Simulation summary

Nb₄SnTe (P4mm) / r2SCAN+rVV10 / ΔHf -0.2 eV/atom
Y₄BiTe₄ (P-3m1) / r2SCAN+rVV10 / ΔHf -1.5 eV/atom
ScMn (P4/mmm) / r2SCAN meta-GGA / ΔHf 0.0 eV/atom
TaO(PO4) (Cc) / r2SCAN meta-GGA / ΔHf -2.8 eV/atom
WTeSe (P-3m1) / r2SCAN+rVV10 / ΔHf -0.3 eV/atom
GaTiTaO6 (P42nm) / r2SCAN meta-GGA / ΔHf -2.9 eV/atom
KOsAs (P4/nmm) / r2SCAN meta-GGA / ΔHf -0.2 eV/atom
PaNb₃O₁₀ (P6/mmm) / r2SCAN+rVV10 / ΔHf -3.1 eV/atom